DFT results

* gas-phase reaction MoCl5 + SiH3NHSiH3 → Mo(N(SiH3)2)Cl4 + HCl, second reactant: a molecular model of an imide bridge; surface modeled: silicon nitride: ωB97M-V//ωB97X-D3(BJ) (remark: not checked against measurements) ΔG_rxn (100 °C, 1 bar) -15.3 kJ/mol, ΔG_rxn (200 °C, 1 bar) -11.4 kJ/mol, ΔG_rxn (300 °C, 1 bar) -7.7 kJ/mol, ΔG_rxn (400 °C, 1 bar) -4.2 kJ/mol